Simulation summary

[scalar-relativistic MP2] neutral Ti atom interacting with a neutral Lu atom in vacuum, lowest-energy state found, zero impact parameter, as a function of c.m. collision energy (remark: not checked against measurements; far from CCSD(T), as second order isn't enough): distance of closest approach (at 3 eV) = 1.711 Å, distance of closest approach (at 10 eV) = 1.510 Å, distance of closest approach (at 30 eV) = 1.296 Å
[scalar-relativistic LDA] neutral Pd atom interacting with a neutral Ba atom in vacuum, lowest-energy state found, zero impact parameter, as a function of c.m. collision energy (remark: not checked against measurements): distance of closest approach (at 1000 eV) = 0.722 Å, distance of closest approach (at 3000 eV) = 0.523 Å
[scalar-relativistic ωB97M-V] neutral Na atom interacting with a neutral Rb atom in vacuum, lowest-energy state found, zero impact parameter, as a function of c.m. collision energy (remark: not checked against measurements): distance of closest approach (at 1000 eV) = 0.4727 Å, distance of closest approach (at 3000 eV) = 0.3087 Å
[scalar-relativistic CCSD(T)] neutral Cl atom interacting with a neutral Kr atom in vacuum, lowest-energy state found, zero impact parameter, as a function of c.m. collision energy (remark: not checked against measurements): distance of closest approach (at 1000 eV) = 0.531 Å
[scalar-relativistic MP2] neutral Ge atom interacting with a neutral Br atom in vacuum, lowest-energy state found, zero impact parameter, as a function of c.m. collision energy (remark: not checked against measurements): distance of closest approach (at 1000 eV) = 0.603 Å
[scalar-relativistic CCSD(T)] neutral Li atom interacting with a neutral Lu atom in vacuum, lowest-energy state found, zero impact parameter, as a function of c.m. collision energy (remark: not checked against measurements): distance of closest approach (at 1000 eV) = 0.3434 Å, distance of closest approach (at 3000 eV) = 0.2167 Å
[scalar-relativistic LDA] neutral Sr atom interacting with a neutral Lu atom in vacuum, lowest-energy state found, zero impact parameter, as a function of c.m. collision energy (remark: not checked against measurements): distance of closest approach (at 1 eV) = 2.397 Å, distance of closest approach (at 3 eV) = 2.117 Å, distance of closest approach (at 10 eV) = 1.778 Å, distance of closest approach (at 30 eV) = 1.485 Å, distance of closest approach (at 100 eV) = 1.179 Å, distance of closest approach (at 300 eV) = 0.928 Å
[scalar-relativistic LDA] neutral F atom interacting with a neutral Sn atom in vacuum, lowest-energy state found, zero impact parameter, as a function of c.m. collision energy (remark: not checked against measurements): distance of closest approach (at 1 eV) = 1.437 Å, distance of closest approach (at 3 eV) = 1.397 Å, distance of closest approach (at 10 eV) = 1.300 Å, distance of closest approach (at 30 eV) = 1.151 Å, distance of closest approach (at 100 eV) = 0.928 Å, distance of closest approach (at 300 eV) = 0.696 Å